Calculated properties

According to LDA, Zr₂NiSi₃ [P6₃/mmc] has a calculated bandgap of 0.0 eV. According to rSCAN, Ta₂SiSeTe [P3m1] has a calculated bandgap of 0.0 eV. According to HSE06, CdHg₂Zn₂Te₅ [R3m] has a calculated bandgap of 0.9 eV. According to HSE06, Ni₇GaAs₂ [I4/mmm] (+2% (001) biaxial strain) has a calculated bandgap of 0.0 eV. At the HSE06 level, Zn2SnGeN4 [Pmn21] (+2.25% biaxial strain in the (010) plane, other dimensions held) shows a calculated bandgap of 1.8 eV. According to HSE12s+SOC, ZrPtAl [P6̄2m] (-1% [11̄00] uniaxial strain) has a calculated bandgap of 0.0 eV. At the GW (G₀W₀@r2SCAN) level, Mg₂Cd₄Se₂S₃Te [Cm] (shear strain of +5.4% between the [100] and [010] directions) shows a calculated bandgap of 2.1 eV. According to rVV10, C2H7N3O2 [P-1] has a calculated bandgap of 3.4 eV. At the HSE06 level, Ba₂PbTiO₆ [Fm3̄m] (+3% biaxial strain parallel to (001), zero out-of-plane strain) shows a calculated bandgap of 2.3 eV. At the GW (G₀W₀@HSE06) level, C₄H₆N₂Te₂Ge [Pmmn] (at p = 1 GPa) shows a calculated bandgap of 4.9 eV. According to GW (G₀W₀@r2SCAN), Li₃BiO₄ [I4̄3m] (cell parameters taken from Li₃NbO₄) has a calculated bandgap of 3.7 eV. According to DD-r2SCANH, KNaBeGeCl₆ [R3] (+2% biaxial strain parallel to (0001), zero out-of-plane strain) has a calculated bandgap of 7.2 eV. Experiment gives SiO2 (amorphous, fused silica) at ambient pressure a band gap of 8.9 eV. At the HSE06 level, SiO2 [Ama2] (at 12 GPa) shows a calculated bandgap of 8.3 eV. According to r²SCAN, Ta₂Pd [I4/mcm] has a calculated bandgap of 0.0 eV. At the SCAN level, cubic potassium hexabromostannate shows a calculated bandgap of 1.5 eV. At the HSE06+D3(BJ) level, C₁₀H₄Cl₄N₂O₂ [C2/c] shows a calculated bandgap of 3.7 eV.